Computed values

F–Si(100)(2×1) with one Si–F bond per dimer atom, C atom (bonded to 3 H and N; C-N 1.45 Å; one of 4 alike) of intact adsorbed ZrCp(NMe2)3, θ = 0.85 nm⁻² by HSE06 ΔSCF on r2SCAN+rVV10 geometries (remark: not checked against measurements; at best metastable, as a reacted form is lower) -> C 1s core-level shift relative to C bonded to 3 H and N in gas-phase ZrCp(NMe2)3 0.65 eV